Simulation summary

[phonons at Γ and the response to a field (r²SCAN)] monoclinic YBiO4 (P2/c, monoclinic): εs (AMSET input) = 24.9, effective polar phonon energy = 48 meV
[phonons at Γ and the response to a field (r²SCAN+rVV10)] In2Ga2SiTe4 (C2), temperature: 600, bands: hse06, carriers: electrons, doping: 19: εs (AMSET input) = 12.8, effective polar phonon energy = 21 meV
[phonons at Γ and the response to a field (r²SCAN)] half-Heusler FeTiTe, temperature: 300, bands: hse06, carriers: holes, doping: 19: εs (AMSET input) = 35.4, effective polar phonon energy = 45 meV
[phonons at Γ and the response to a field (r²SCAN+U)] orthorhombic AgCu3O2 (Cmce, orthorhombic), temperature: 600, bands: hse06, carriers: holes, doping: 19: εs (AMSET input) = 8.1, effective polar phonon energy = 21 meV
[phonons at Γ and the response to a field (r²SCAN+rVV10)] tetragonal MgSb2 (I4122, tetragonal), temperature: 900, bands: hse06, carriers: electrons, doping: 19: εs (AMSET input) = 17.7, effective polar phonon energy = 18 meV
[phonons at Γ and the response to a field (r²SCAN+rVV10)] orthorhombic PdSeS (Pca21, orthorhombic), temperature: 900, bands: hse06, carriers: electrons, doping: 19: εs (AMSET input) = 14.5, effective polar phonon energy = 16 meV
[phonons at Γ and the response to a field (r²SCAN+rVV10)] rhombohedral ordered PtSn0.5Si0.5Se (R3, rhombohedral), temperature: 900, bands: hse06, carriers: holes, doping: 19: εs (AMSET input) = 25.1, effective polar phonon energy = 27 meV
[phonons at Γ and the response to a field (r²SCAN+rVV10)] NbTe3Br (C2/c), temperature: 600, bands: hse06, carriers: electrons, doping: 19: εs (AMSET input) = 12.3, effective polar phonon energy = 10 meV
[phonons at Γ and the response to a field (r²SCAN+rVV10)] rhombohedral ordered Sn0.5Ge0.5Te (R3m, rhombohedral): εs (AMSET input) = 29.5, effective polar phonon energy = 20 meV
[phonons at Γ and the response to a field (r²SCAN+rVV10)] CdAs4 (P41212), temperature: 300, bands: hse06, carriers: holes, doping: 19: εs (AMSET input) = 22.4, effective polar phonon energy = 10 meV
[phonons at Γ and the response to a field (r²SCAN+D4)] monoclinic Se5S (C2, monoclinic), temperature: 600, bands: hse06, carriers: holes, doping: 19: εs (AMSET input) = 9.3, effective polar phonon energy = 17 meV
[phonons at Γ and the response to a field (r²SCAN+rVV10)] rhombohedral Cs2NaNi3RhTe6 (R-3m, rhombohedral), temperature: 300, bands: hse06, carriers: holes, doping: 19: εs (AMSET input) = 15.3, effective polar phonon energy = 11 meV
[phonons at Γ and the response to a field (r²SCAN)] cubic LaNiBi (F-43m, cubic), temperature: 900, bands: hse06, carriers: electrons, doping: 19: εs (AMSET input) = 24.1, effective polar phonon energy = 16 meV
[phonons at Γ and the response to a field (r²SCAN)] ScTeS (P-1), temperature: 600, bands: hse06, carriers: holes, doping: 19: εs (AMSET input) = 20.0, effective polar phonon energy = 33 meV
[phonons at Γ and the response to a field (r²SCAN+rVV10)] monoclinic As2Te3 (P21/c, monoclinic), temperature: 300, bands: hse06, carriers: holes, doping: 19: εs (AMSET input) = 17.1, effective polar phonon energy = 11 meV
[phonons at Γ and the response to a field (r²SCAN+rVV10)] Te5S (C2), temperature: 300, bands: hse06, carriers: electrons, doping: 19: εs (AMSET input) = 30.1, effective polar phonon energy = 14 meV